With r2SCAN, we obtain for As substituting for Mg in MgO2 [Pa-3] (1 in 16) (remark: doubtful: the cell's symmetry or starting geometry may have kept it from a lower structure) a substitution energy of 7.77 eV. With PBEsol, we obtain for a (0001) film of CrAl3 (about 9 Å thick) an electron work function of 4.42 eV. Calculations on a (100) slab of tetragonal YRu2Ge2 [I4/mmm] (8.4 Å thick film) with WC yield an electron work function of 4.40 eV. Calculations on As substituting for N in Zr6N [C2/m] (1 in 4) with r2SCAN yield an electronic density of states near the Fermi level (within about 0.4 eV) of 0.860 states/eV per atom. Calculations on triclinic Mg7Sc7P2Se12 [P1] (intermediate pair configuration) with PBEsol yield an electronic density of states near the Fermi level (within about 0.4 eV) of 0.484 states/eV per atom. With HSE06, we obtain for a neutral He interstitial in rhombohedral Zn3Ga3Al [R-3] (28-site supercell) an electronic density of states near the Fermi level (within about 0.4 eV) of 0.242 states/eV per atom. With MS-B86bl, we obtain for a (10-10) slab of trigonal SrAu2AgZn2 [P-3m1] (7.7 Å thick film) an electronic density of states near the Fermi level (within about 0.2 eV) of 0.364 states/eV per atom. Calculations on a (110) slab of tetragonal FeCo5Ga4 [P4/mmm] (6.0 Å thick film) with PBEsol yield an average nearest-neighbor distance of 2.404 angstrom, a slab thickness d between the centres of the outermost atoms of 4.416 angstrom and a shortest interatomic distance of 2.351 angstrom.